Calculations on aqueous [Ba(HPO4)(H2O)7] (square antiprismatic, singlet, ligand bound by 1 phosphoryl O, protonated at phosphoryl O; ligand, in any protonation state: phosphate) with B3LYP-D4/C-PCM with 12 explicit outer waters yield an average distance from barium to the bound phosphoryl oxygen of 2.789 Å, a d$_{avg}$(Ba–OH₂) of 2.870 Å, a number of solute–H···OH₂ hydrogen bonds to the outer waters of 10 and a no. of H-bonds accepted from outer H₂O of 9.